Computed values

## RuNi2Al2Ge in I4/mmm
SevenNet-0 (machine-learned potential) results
ΔE_f: -0.54 eV/atom

## TiNbMoCu in No. 216, (001) in-plane biaxial strain of -0.5%
DFT-HSE06 results
computed band gap E_g: 0.00 eV

## Zn6SeS5 in No. 157
DFT-r2SCAN results
ΔE_f: -0.95 eV/atom

## YScCu2Ga2 in No. 164
PET-OMAD-S (machine-learned potential) results
remark: without LO-TO splitting
highest phonon wavenumber at q = 0 (without LO–TO splitting): 236 cm⁻¹

## In2Ga2N3As in No. 25
DFT-r2SCAN results
ΔE_f: -0.16 eV/atom

## Cs2OsO2F4 in C2/m, -1.2% uniaxial strain along [001]
DD-r2SCANH results
computed minimum direct band gap: 5.595 eV

## Y2Se3 in No. 164
DFT-PBEsol results
remark: without LO-TO splitting
highest phonon wavenumber at q = 0 (without LO–TO splitting): 206 cm⁻¹

## VFe4AlGe2 in No. 166
DFT-r2SCAN results
average volume per atom: 11.3 A^3/atom

## HfZrSnTe6 in P3m1
optB88-vdW results
ΔE_f: -0.63 eV/atom

## ordered Cd0.75Hg0.25O in No. 221
DFT-r2SCAN results
lattice parameter a: 4.747 Å
volumetric mass density: 9.340 g/cm^3
⟨d_NN⟩: 2.374 Å

## PdSnSb in No. 216
DFT-PBEsol results
average volume per atom: 22.9 A^3/atom

## InGa2Sn in Fm-3m
LAK results
mean carrier speed at the Fermi energy: 12.80 10⁵ m/s